Calculated properties

- rhombohedral gallium(III) oxide (Ga2O3) (space group R-3c, rhombohedral), on the lattice of Sc2O3: GGA-PBEsol calculated minimum direct band gap 0.886 eV [lab value: unstrained Ga2O3 (β, C2/m): smallest direct gap = 4.9 eV (ARPES)]
- trigonal Ga2NAs (space group P3m1, trigonal), on the lattice of Ga2NP: r²SCAN N(E) within ~0.2 eV of E_F 0.061 states/eV per atom
- cubic LiIrAl2 (space group Fm-3m, cubic): SCAN calculated electronic band gap 0.0 eV
- rhombohedral GaAlB3N5 (space group R3m, rhombohedral): GGA-PBEsol volume per atom 8 Å^3/atom
- tetragonal ZrSi5N8 (space group I-4, tetragonal): PET-OMAD-S (machine-learned potential) volume per atom 11 Å^3/atom
- orthorhombic tridymite (silicon dioxide) (space group C2221, orthorhombic), -1.5% uniaxial strain along [010]: GGA-PBEsol strain energy 0.725 meV atom⁻¹, stress along the uniaxial loading direction (positive for tension) -0.824 GPa
- hexagonal Ni2SbBr (space group P-6m2, hexagonal): GGA-PBEsol density 7.750 g/cm3, average nearest-neighbor distance ⟨d_NN⟩ 2.567 Å, a 3.863 Å, c lattice constant 5.289 Å, average distance from the Sb site to its 6 nearest neighbors 2.567 Å
- half-Heusler lanthanum platinum bismuthide: MACE-MPA-0 (machine-learned potential) longitudinal wave velocity of the polycrystalline aggregate 3.352 km/s, speed of sound (shear waves, polycrystal) 1.709 km/s, Debye temperature Θ_D from the average sound velocity 187.9 K
- monoclinic Ba2BiTaO6: MACE-MPA-0 (machine-learned potential) relative energy E_rel (reference: Amm2 structure) -86.52 meV atom⁻¹
- monoclinic InAl3AsBi3 (space group Cm, monoclinic), +1.2% biaxial strain in the (001) plane: r²SCAN volume per atom 31 Å^3/atom
- hcp tantalum metal: PET-OMat-S (machine-learned potential) lowest optical-branch frequency at the BZ center (negative for an imaginary mode) -68.71 cm^-1
- monoclinic Ni3Cu3Sn2 (space group Pm, monoclinic): GGA-PBEsol N(E) within ~0.2 eV of E_F 0.483 states/eV per atom
- monoclinic SnGeS2 (space group Cm, monoclinic), -1.5% biaxial strain in the (001) plane: r²SCAN (remark: doubtful: it relaxed to a cell whose proportions differ from the given one's by over 8%) volume per atom 23 Å^3/atom
- NbW3S7Se (space group Pm), +1% uniaxial strain along [100]: GFN1-xTB (tight binding) volume per atom 17 Å^3/atom
- WMoTe4, sheet, +2% biaxial strain in its plane: r²SCAN m_e* 0.35 m0
- BaSrRu2O6 (space group Imm2): MACE-MPA-0 (machine-learned potential) volume per atom 13 Å^3/atom